Simulation summary

Formula & Symmetry & Case & Method & Remark & Result \\
\hline
HfTaSnSe₆ & P3m1, no. 156 & point defect Al_Sn, site fraction 1/4 & r2SCAN+D3(BJ) & - & density of states within about 0.4 eV of the Fermi energy 0.304 states/eV per atom \\
Zr₂VCo₂Cu & C2/m, no. 12 & - & AM05 & - & density of states within about 0.4 eV of the Fermi energy 1.091 states/eV per atom; enthalpy of mixing ΔH_mix from the R-3m end members Zr₂VCo₃ and Zr₂VCu₃ 23.57 meV per atom \\
CaPtPdGa2 & I-4m2 & - & SCAN & - & density of states within about 0.4 eV of the Fermi energy 0.447 states/eV per atom \\
La₂TaIr₃Si₄ & P-4m2, no. 115 & point defect W_Ta, site fraction 1/4 & optB86b-vdW & - & density of states within about 0.4 eV of the Fermi energy 0.627 states/eV per atom \\
Ag₂Cu₃Al₂ & P3m1, no. 156 & point defect In_Al (site 3 of 4), x_In = 6.25% & vdW-DF3-opt2 & - & density of states within about 0.4 eV of the Fermi energy 0.263 states/eV per atom \\
ScMnFeB2 & I-4m2 & - & DFT-HSE06 & - & density of states within about 0.4 eV of the Fermi energy 0.359 states/eV per atom; spin polarisation of the electronic states near the Fermi level -12.56 %; maximum site-projected spin moment 2.700 Bohr magnetons \\
Ca3Ir4Ge4 & I-43m & - & SG4 & - & density of states within about 0.4 eV of the Fermi energy 0.423 states/eV per atom \\
CoNi₃Mn₄ & Im-3m, no. 229 & - & rMS-RPBEl & - & density of states within about 0.4 eV of the Fermi energy 0.366 states/eV per atom; spin polarisation of the electronic states near the Fermi level 1.92 %; maximum site-projected spin moment 3.618 Bohr magnetons \\
Fe5Al8 & I-43m & - & MS1 & - & density of states within about 0.4 eV of the Fermi energy 0.355 states/eV per atom; spin polarisation of the electronic states near the Fermi level -35.65 %; maximum site-projected spin moment 2.039 Bohr magnetons \\
Y9Cu2Pd22Au3 & P1 & close pair & DFT-PBEsol & - & density of states within about 0.4 eV of the Fermi energy 0.442 states/eV per atom; defect pairing energy (negative when pairing is favourable) 0.097 eV \\
trigonal BaSi₂ & - & point defect Na_Ba, x_Na = 5.56% & DFT-PBEsol & - & density of states within about 0.4 eV of the Fermi energy 0.355 states/eV per atom \\
FeB & Cmcm & Mo substituting for Fe, 1 in 12 & DFT-r2SCAN & - & density of states within about 0.4 eV of the Fermi energy 0.458 states/eV per atom; spin polarisation of the electronic states near the Fermi level -42.66 %; net μ_spin per cell 22.86 Bohr magnetons; maximum site-projected spin moment 2.253 Bohr magnetons \\
Zr₅Te₆ & P-3m1, no. 164 & point defect K_Zr (site 1 of 4), site fraction 1/15 & vdW-DF-cx & - & density of states within about 0.4 eV of the Fermi energy 0.727 states/eV per atom \\
AuIn2 & Fm-3m & Hf substituting for In, 3.12% Hf & DFT-HSE06 & doubtful & density of states within about 0.4 eV of the Fermi energy 0.260 states/eV per atom \\
NiGaSi₂O₆ & R3, no. 146 & - & optB86b-vdW+SOC & - & density of states within about 0.4 eV of the Fermi energy 0.302 states/eV per atom; maximum site-projected spin moment 1.180 Bohr magnetons; largest absolute orbital contribution to an atom's magnetic moment 0.137 Bohr magnetons \\
HfZrTa₂Te₈ & P-3m1, no. 164 & point defect S_Te (site 1 of 4), site fraction 1/24 & rVV10 & - & density of states within about 0.4 eV of the Fermi energy 0.528 states/eV per atom \\